First-principles data

At the DFT (PBEsol) level, the band of the antisymmetric Si-N stretch of NH2 bonded to two Si (one mode per cell) at the reacting site before the step N-MoF5* + N2H4 → N-MoF4(NHNH2)* + HF (earlier: MoF6 binds at N-H and loses F as HF; one surface proton had also moved) on β-Si$_{3}$N$_{4}$(0001) with 6.0 NH$_{2}$/nm² and 6.0 NH/nm² (1.5 nm² cell) (remark: such values missed their lab check in r2SCAN+rVV10; less sure, as it couples to atoms that were held) shows a harm. freq. of 729 cm^-1.
At the DFT (r2SCAN) level, the lutetium–sulfur complex (Lu$_\text{Hf}$–S$_\text{O}$) in baddeleyite-type hafnia (charge +3, at a 3-fold site of O, C1 symmetry, local vibrational mode: the highest of 2, mainly a stretch of O-S) (remark: its lab check passed, but had no case like this) shows a harm. freq. of 892 cm^-1, a harmonic frequency with ³⁴S substituted for the defect's ³²S of 882 cm^-1 and an ω$_{harm}$ (¹⁶O→¹⁸O, one O at 1.57 Å from defect S) of 866 cm^-1.
At the r2SCAN+rVV10 level, the band of the bend of OH bonded to Si (mixed with the Si-O stretch of OH bonded to Si; motion of the slab's own bonds; the 2nd highest in wavenumber of 3 such; one mode per cell) at the reacting site before the step B-O-H* + HfCl4 → B-O-HfCl3* + HCl (earlier: BCl3 binds at O-H and loses Cl as HCl, then H2O replaces the grafted group's Cl with OH, releasing HCl (twice)) on α-cristobalite SiO2(101) with 4.9 single silanols per nm² (1.6 nm² cell) (remark: such values missed their lab check in r2SCAN+rVV10) shows a harm. freq. of 951 cm^-1.
At the DFT (PBEsol) level, the band of the C-C stretch of CH bonded to two C (mixed with the bend of CH bonded to two C; the highest in wavenumber of 4 such; 2 modes per cell) at the reacting site after the step Si-H* + SiPh(OMe)3 → Si-SiPh(OMe)2* + MeOH on Si(100)-(2×1)-H phase with all dimers doubly occupied as H–Si–Si–H (1.2 nm² cell) (remark: the product may have lower forms) shows an intensity-weighted mean harmonic frequency of 1592 cm^-1.
At the DFT (PBEsol) level, the band of the S-H stretch of weakly hydrogen-bonded SH bonded to Ge (one mode per cell) at the reacting site after the step S-H* + MoO2Cl2 → S-MoO2Cl* + HCl on (SH + H)/Ge(100)-(2×1) with one pair on every dimer and all pairs oriented alike along the row (1.3 nm² cell) (remark: the product may have lower forms) shows a harm. freq. of 2485 cm^-1.
According to DFT (r2SCAN), the oxygen–tantalum complex (O$_\text{Se}$–Ta$_\text{W}$) in 2H-tungsten diselenide (2H polytype, at the measured lattice, charge -1, Cs symmetry, local vibrational mode: the 2nd highest of 4) has a harm. freq. of 488 cm^-1 and an ω$_{harm}$ (¹⁶O→¹⁸O at defect O) of 462 cm^-1.
According to RPBE at r2SCAN's lattice, the nitrogen–silicon complex (N$_\text{O}$–Si$_\text{Y}$) in cubic yttria (Ia$\bar{3}$) (charge +4, C1 symmetry, local vibrational mode: the 3rd highest of 6) (remark: its lab check passed, but had no case like this) has a harm. freq. of 849 cm^-1.
At the RPBE at r2SCAN's lattice level, silicon at the lanthanum position in A-type lanthana (charge -1, Cs symmetry, local vibrational mode: the 2nd highest of 2) (remark: its lab check passed, but had no case like this; the structure may be metastable in r2SCAN) shows a harm. freq. of 632 cm^-1.
At the HSE06 at r2SCAN's lattice level, the boron–manganese complex (B$_\text{Ga}$–Mn$_\text{Ga}$) in gallium nitride (charge 0, C1 symmetry, local vibrational mode: the 2nd highest of 9) (remark: may lie within the host's longitudinal optical band) shows a harm. freq. of 770 cm^-1.
At the HSE06 at r2SCAN's lattice level, the silicon–vacancy complex (Si$_\text{Al}$–Va$_\text{Al}$) in aluminum nitride (charge 0, C1 symmetry, local vibrational mode: the only one, mainly a stretch of N-Si) shows a harm. freq. of 970 cm^-1.
According to DFT (r2SCAN), the boron–titanium complex (B$_\text{Mg}$–Ti$_\text{Mg}$) in magnesium oxide (charge +1, C1 symmetry, local vibrational mode: the 3rd highest of 4, mostly of atoms other than the defect's B) (remark: its lab check passed, but had no case like this) has a harm. freq. of 860 cm^-1 and a harmonic vibrational frequency with the defect's ¹¹B replaced by ¹⁰B of 861 cm^-1.
According to r2SCAN+rVV10, the band of the bend of OH bonded to two Al (the 4th highest in wavenumber of 4 such; one mode per cell) at the reacting site after the step O-H* + Si(nPr)Cl3 → O-Si(nPr)Cl2* + HCl on hydroxylated alpha-Al$_{2}$O$_{3}$ (0001) carrying 15.3 × 10¹⁴ bridging OH/cm² (1.4 nm² cell) (remark: such values missed their lab check in r2SCAN+rVV10; the product may have lower forms; less sure, as it couples to atoms that were held) has a harm. freq. of 785 cm^-1.
At the rev-vdW-DF2 level, the band of the in-plane vibration of H bonded to three Ru (mixed with the up-and-down vibration of H bonded to three Ru; the higher in wavenumber of 2 such; 3 modes per cell) at the reacting site after the step SiH3* → SiH2* + H* (earlier: SiH4 dissociates at its bond to H) on bare Ru(0001) (1.0 nm² cell) (remark: such values missed their lab check in r2SCAN+rVV10; other bonds also changed, which the equation doesn't show; the product may have lower forms) shows an intensity-weighted mean harmonic frequency of 737 cm^-1.
At the hybrid DFT (HSE06) level, the chlorine–hydrogen complex (Cl$_\text{S}$–H$_\text{i}$) in 2H-molybdenum disulphide (2H polytype, at the measured lattice, charge -1, Cs symmetry, local vibrational mode: the 2nd highest of 4) shows an ω$_{harm}$ (72-site cell, 1 k-point) of 1235 cm^-1.
At the PBEsol at r2SCAN's lattice level, interstitial H next to interstitial H in wurtzite BeO (P63mc) (charge 0, C3v symmetry, local vibrational mode: the 2nd highest of 3, mainly a rattling of the whole H2 molecule, 2-fold degenerate) shows a harm. freq. of 1502 cm^-1.